First-principles data

Mg(La) in monoclinic Ni2LaO4 [C2/c, No. 15] (1 in 4) was studied in HSE06 (remark: doubtful: the cell isn't fully relaxed), where its substitution energy equals 4.24 eV.

Al substituting for Hg in Hg2As3Br [C2/c] (1 in 12) was studied in HSE06, where its computed maximum bandgap in the neighbourhood of the Fermi energy equals 1.357 eV and its computed electronic gap between occupied and empty levels equals 0.000 eV.

The (100) facet of tetragonal Ga2Ag2Ca [P4/nmm, No. 129] (6.4 Å film) was studied in HSE06 (remark: doubtful: it includes the strain energy of another functional's geometry), where its γ_surf equals 0.85 J m-2.

Within MACE-MPA-0+D3(BJ) (machine-learned potential), neutral Se(Sb) (site 1 of 2) in triclinic Sb2SnSe5 [P1, No. 1] (32-atom cell, from the pure elements) is found to have an energy of formation of 0.96 eV.

Within r²SCAN, cubic PbCo11Si4 [Pm-3m, No. 221] is found to have a DOS near EF (about ±0.4 eV) of 0.525 states/eV per atom, a spin polarization near the Fermi level of -40.37 % and a maximum spin magnetic moment on a single atom of 1.933 Bohr magnetons.

Within HSE06, the (100) facet of orthorhombic CaKClBr2 [Cmcm, No. 63] (8.4 Å film) is found to have a γ_surf of 0.33 J m-2.

Within mBEEF, the (10-10) facet of hexagonal Al6IrSi2 [P-62m, No. 189] (5.8 Å film) (remark: doubtful: it includes the strain energy of another functional's geometry) is found to have a γ_surf of 0.93 J m-2.

The (001) facet of orthorhombic AlNi5 [Pmmn, No. 59] (9.9 Å film) was studied in r²SCAN, where its mean nearest-neighbour distance equals 2.400 Å, its film thickness (nucleus to nucleus) equals 8.479 Å and its shortest interatomic distance equals 2.338 Å.

HfTiPt2Se8 [C2] was studied in rVV10, where its enthalpy of formation equals -0.71 eV atom⁻¹.

The (100) facet of monoclinic BiScS3 [P21/m, No. 11] (18.3 Å film) was studied in r²SCAN, where its E_vac − E_VBM equals 6.79 eV.

Within PBEsol, Au(Ru) in orthorhombic Ga3Ru2Ca [Cmcm, No. 63] (1 in 8) is found to have a substitution energy of -0.31 eV.

Neutral V(O) (next to 1 Nb and 1 Ti) in trigonal Ti2NbBa3O9 [P-3m1, No. 164] (30-atom cell) was studied in r²SCAN, where its mean outward NN displacement Δr around the defect equals 0.119 Å and its maximum host-atom displacement Δr_max equals 0.130 Å.

A (10-10)-cut slab of Ir3Mg2Sb (about 8 Å thick (on the ordered crystal's own axes), with Zn for the outermost Mg) was studied in BEEF-vdW, where its electron work function equals 5.05 eV.

Within LDA, Br(S) (site 1 of 6) in triclinic antimony sulfide [P-1, No. 2] (1 in 24) (remark: doubtful: it includes the strain energy of another functional's geometry) is found to have a substitution energy of 0.10 eV.

Within PET-OMAD-S (machine-learned potential), the (010) facet of monoclinic AlSr2GeP [P21/m, No. 11] (8.5 Å film) is found to have a γ_surf of 0.60 J m-2.

Cd(Mn) in hexagonal MnNb3S6 [P6322, No. 182] (1 in 4) was studied in PBEsol, where its substitution energy equals 0.45 eV.

Within rVV10, monoclinic Sn3RhCa3 [C2/m, No. 12] is found to have a DOS near EF (about ±0.4 eV) of 0.474 states/eV per atom.

Te substituting for As (site 2 of 5) in In2Ga2BAs5 [Cm] (1 in 15) was studied in vdW-DF3-opt1 (remark: doubtful: it includes the strain energy of another functional's geometry), where its substitution energy equals 0.79 eV.

Within r²SCAN+rVV10, neutral V(B) in monoclinic SrBa2B2O6 [C2/m, No. 12] (33-atom cell) is found to have a total spin moment ms of the cell of 3 Bohr magnetons and a maximum spin magnetic moment on a single atom of 1.019 Bohr magnetons.

Within PBEsol+D3, the (100) surface of InAl4N5 [I-4] (3.5 Å film) is found to have an E_vac − E_VBM of 5.75 eV.

Within r²SCAN, the (10-10) facet of trigonal Ni7Ti5 [P-3m1, No. 164] (12.4 Å film) is found to have an electron work function of 4.15 eV.

Within r²SCAN, the (100) facet of D023 Ag3Mg (6.1 Å film) is found to have an electron work function of 4.10 eV.

Neutral V(Zn) (next to 3 Sc and 6 Zn) in hexagonal Zn2Sc [P-62m, No. 189] (27-atom cell) was studied in HSE06, where its DOS near EF (about ±0.4 eV) equals 0.441 states/eV per atom.

monoclinic NbCl3Br [C2/m, No. 12] was studied in HSE06+D3, where its cell parameter a equals 12.41 Å, its b-axis length equals 6.897 Å, its c equals 8.305 Å, its volumetric mass density equals 3.439 g/cm^3, its mean nearest-neighbour distance equals 2.393 Å and its lattice angle β of the conventional cell equals 130.7 °.